First-principles data

## S2 Sn1 in Fd-3m
DFT-LDA results
remark: doubtful: it includes the strain energy of another functional's geometry
ΔEf: -0.50 eV atom⁻¹
experiment: S2 Sn1 (P-3m1): formation enthalpy -154 kJ/mol (298 K)

## Au1 La1 S1 Sr1 Te2 in Cmcm, ε_biax = +0.8% in the (001) plane
DFT (PBEsol) results
energy relative to the unstrained structure: 1.056 meV atom⁻¹
mean biaxial stress (tension positive): 0.747 GPa

## Ge1 La1 Ru1 in P63/mmc
DFT (PBEsol) results
ΔEf: -0.54 eV atom⁻¹

## Rb3 S4 W1 in I-43m
DFT (PBEsol) results
ΔEf: -0.95 eV atom⁻¹